Simulation summary

At the r²SCAN level, interstitial boron (B_i) diffusion in MoP [P-6m2, #187] (B at the maximum of the energy profile for [001] diffusion, with 3 Mo and 3 P as neighbors) shows a shortest B-Mo distance of 2.11 Å, a shortest B-P distance of 2.15 Å, a distance of B from the nearest ideal Mo site of 1.96 Å and a length of B's hop of 1.59 Å.

At the r²SCAN level, the V_C–B complex in Mo2C [Pbcn, #60] (B at a site neighboring 6 Mo) shows a shortest B-Mo distance of 2.13 Å and a distance of B from the nearest ideal C site (a vacated one) of 0.01 Å.